Calculated properties

According to DFT-PBEsol, Ag substituting for Cu in BaCu2As2 (space group I4/mmm) (1 in 10) has a ΔE_sub of 0.25 eV.
At the rev-vdW-DF2 level, C substituting for As in omeiite (OsAs2) (space group Pnnm) (1 in 16) (remark: doubtful: it includes the strain energy of another functional's geometry) shows a ΔE_sub of 3.74 eV.
At the DFT (LDA) level, a C_Ge center in Ge (space group Ia-3) (on 1 of 32 sublattice sites) shows a ΔE_sub of 2.18 eV.
At the DFT-PBE level, a Nb_Ti center (site 2 of 3) in TiSiC2 (space group P3m1) (on 1 of 9 sublattice sites) shows a ΔE_sub of 0.95 eV.
According to DFT-PBEsol, Cu substituting for Ir in IrCo3GeSi3 (space group R3) (1 in 4) has a ΔE_sub of 1.35 eV.
According to PET-OMAD-S (machine-learned potential), a B_C center (next to 4 Ti and 2 W) in WTi3C2 (space group Ima2) (on 1 of 8 sublattice sites) has a ΔE_sub of 0.95 eV.
At the DFT-r2SCAN level, F substituting for O (site 3 of 6) in Pb3ZrTi2O9 (space group Cm) (1 in 18) (remark: doubtful: it includes the strain energy of another functional's geometry) shows a ΔE_sub of -0.11 eV.
At the PET-OMAD-S (machine-learned potential) level, a Ti_Nb center in NbHfC2 (space group R-3m) (on 1 of 7 sublattice sites) shows a ΔE_sub of -0.48 eV.
According to rev-vdW-DF2, a Pb_Tl center in TlPF6 (space group R-3m) (on 1 of 4 sublattice sites) (remark: doubtful: it includes the strain energy of another functional's geometry) has a ΔE_sub of 2.27 eV.
At the DFT-r2SCAN level, a Ga_Al center (next to 7 Al and 5 Ni) in Al5Ni3 (space group C2/m) (on 1 of 20 sublattice sites) shows a ΔE_sub of 0.31 eV.
According to PBE+D3(BJ), a Te_Se center (site 2 of 7) in Pt3TiSSe7 (space group Pm) (on 1 of 14 sublattice sites) (remark: doubtful: it relaxed to a cell whose proportions differ from the given one's by over 8%) has a ΔE_sub of 0.18 eV.
According to MACE-MPA-0 (machine-learned potential), a Sn_Ga center (site 2 of 4) in ordered GaSe0.75S0.25 (space group P3m1) (on 1 of 16 sublattice sites) (remark: doubtful: it includes the strain energy of another functional's geometry) has a ΔE_sub of 0.88 eV.
At the SevenNet-l3i5 (machine-learned potential) level, a Li_Mg center (site 1 of 7) in GaMg14Ba (space group Amm2) (on 1 of 28 sublattice sites) shows a ΔE_sub of -0.09 eV.
At the DFT (LDA) level, an In_Sn center (next to 4 Sn) in ordered Sn0.5Ge0.3Si0.2 (space group Cm) (on 1 of 15 sublattice sites) shows a ΔE_sub of 0.27 eV.
At the r2SCAN+rVV10 level, a Mo_Ti center (site 1 of 2) in ordered Hf0.5Ti0.5Si1.5Ge0.5 (space group Cm) (on 1 of 4 sublattice sites) (remark: doubtful: it includes the strain energy of another functional's geometry) shows a ΔE_sub of 1.67 eV.
At the PBE+D3(BJ) level, a Bi_Cd center (site 2 of 2) in Cd2SeSO8 (space group Pm) (on 1 of 4 sublattice sites) (remark: doubtful: it includes the strain energy of another functional's geometry) shows a ΔE_sub of 1.29 eV.
At the DFT-PBEsol level, Br substituting for Se (next to 2 Sn and 1 Ti) in TiSn3S6Se2 (space group Cm) (1 in 4) shows a ΔE_sub of -1.01 eV.
According to r2SCAN+D3(BJ)-ATM, a Ga_Zn center (next to 4 S) in ordered ZnS0.6Se0.4 (space group I-4m2) (on 1 of 25 sublattice sites) (remark: doubtful: it includes the strain energy of another functional's geometry) has a ΔE_sub of 1.84 eV.
According to DFT-PBEsol, a Te_As center in ordered AlP0.5As0.5 (space group R3m) (on 1 of 7 sublattice sites) (remark: doubtful: it includes the strain energy of another functional's geometry) has a ΔE_sub of 1.08 eV.
At the DFT-r2SCAN level, F substituting for O (site 2 of 3) in MnAlO3 (space group P-1) (1 in 18) shows a ΔE_sub of -0.55 eV.
According to PET-OMAD-S (machine-learned potential), an In_Ag center in SnAlLi5Ag (space group R3m) (on 1 of 4 sublattice sites) has a ΔE_sub of 0.03 eV.
According to DFT-PBEsol, P substituting for B in LiRhB2 (space group P-6m2) (1 in 12) has a ΔE_sub of 0.91 eV.
At the DFT-PBEsol level, a Li_Pt center (next to 5 Al, 3 Cu and 3 Pt) in Al2CuPt2 (space group P3m1) (on 1 of 12 sublattice sites) (remark: doubtful) shows a ΔE_sub of 1.11 eV.
At the DFT-r2SCAN level, a Pb_Li center (next to 4 Bi and 4 Li) in cubic BiLi3 (on 1 of 24 sublattice sites) shows a ΔE_sub of 2.51 eV.
At the SevenNet-0+D3(BJ) (machine-learned potential) level, an As_S center (site 4 of 4) in IrS2 (space group Pnma) (on 1 of 32 sublattice sites) shows a ΔE_sub of 0.19 eV.
At the DFT-r2SCAN level, a Ga_Sb center in pyrite-type PtSb2 (on 1 of 32 sublattice sites) shows a ΔE_sub of 0.74 eV.
At the SevenNet-0 (machine-learned potential) level, Sb substituting for Se in a sheet of HfSe2 (under -0.8% of biaxial strain in its plane, 1 in 24) shows a ΔE_sub of 1.91 eV.
At the r2SCAN+rVV10 level, a Sb_W center in ordered W0.5Mo0.5SSe (space group P-6m2) (on 1 of 4 sublattice sites) shows a ΔE_sub of 4.89 eV.
At the DFT-PBEsol level, a Sc_Y center in A-type Y2O3 (on 1 of 18 sublattice sites) (remark: doubtful: it includes the strain energy of another functional's geometry) shows a ΔE_sub of 0.34 eV.
According to DFT-PBEsol, a Cl_Te center in maslovite (BiPtTe) (on 1 of 8 sublattice sites) has a ΔE_sub of 0.42 eV.
At the MACE-MPA-0 (machine-learned potential) level, a Ta_Nb center in SnNbS2Se2 (space group P3m1) (on 1 of 4 sublattice sites) (remark: doubtful: it includes the strain energy of another functional's geometry) shows a ΔE_sub of -0.04 eV.
At the DFT-PBEsol level, a Ga_Si center (site 4 of 6) in ordered Sn0.25Ge0.375Si0.375 (space group P1) (on 1 of 12 sublattice sites) shows a ΔE_sub of -0.09 eV.